DFT results

antipolar Pbca phase of HfO2 with Tb substituted on 18.8% of the cation sites and 4.69% of the O sites vacant for charge compensation, fully relaxed Hf26Tb6O61 supercell, one special quasi-random structure by r²SCAN+rVV10 (remark: not checked against measurements; a more distorted form of the stress-free antipolar phase is lower; 4f levels left out) => theoretical electronic band gap (counting any defect levels) 4.45 eV
HfS2 monolayer on a polar CuGaP2Se6 monolayer, commensurate √3×√3/1×1 stack, 30° relative rotation, matching strain applied to the polar layer, its dipole moment directed away from HfS2, which faces its copper-free side by optB86b-vdW (remark: not checked against measurements; rough, as the gap is nearly or fully closed; the polarity is only the starting one, as the polar layer doesn't keep both) => valence band discontinuity (Ev of HfS2 minus Ev of the polar layer) -1.107 eV, valence-band maximum (VBM) energy of HfS2 aligned to the vacuum beneath the polar layer -6.252 eV, CBO (HfS2 CBM minus polar-layer CBM) -0.519 eV, conduction band minimum of HfS2 relative to the vacuum level below the polar layer -5.080 eV
monoclinic ZrO2 (P21/c), N on O's site next to N on O's site, charge -1, spin 1/2, on the O site with 4 Zr at a mean 2.21 Å and the O site with 4 Zr at a mean 2.21 Å, about Ci symmetry by PBEsol on HSE06 geometries (remark: this charge is never the stable one) => spin population summed over all N atoms 0.77 electrons, spin population summed over all O atoms 0.16 electrons, spin population summed over all Zr atoms 0.07 electrons
quartz-type germania, vacancy–vacancy complex (V_Ge–V_O), charge -2, atom: Ge with 5 O at 1.81 to 1.93 Å, 2.2 Å from the defect by PBEsol ΔSCF on r²SCAN geometries (remark: such values missed their lab check; an unsure alignment) => Ge 2p core-electron binding energy shift (ΔCEBE) relative to the pristine lattice -1.09 eV